At the r2SCAN level, Ca$_4$P$_2$HI in No. 166 shows a hole effective mass m$_h$* harmonically averaged over directions of 0.923 m₀.

According to optB88-vdW, Nb$_2$MoZn in No. 123 has a heat of formation of -0.06 eV atom⁻¹.

At the PBEsol level, HfMnRu2 in P4/mmm shows a calculated band gap of 0.00 eV.

According to r2SCAN, ScHfSn in No. 129 has a ρ$_{0λ}$ along c of 69.29 10⁻¹⁶ Ω m².

According to HSEsol, Hf$_4$InGeN$_2$ in No. 187 (in the unit cell of Hf$_4$InSnN$_2$) has a calculated band gap of 0.00 eV.

According to r2SCAN, SnGe$_8$Pb$_3$ in No. 25 has a heat of formation of 0.16 eV atom⁻¹.

According to LDA, MgTiRuIr in No. 216 (+2% (111) biaxial strain) has a DOS near E$_F$ (about ±0.2 eV) of 0.724 states/eV per atom and an average electron speed at the Fermi level of 4.313 10⁵ m/s.

At the HSE06 level, Pb$_7$S$_5$SeTe in No. 160 shows a calculated band gap of 0.85 eV.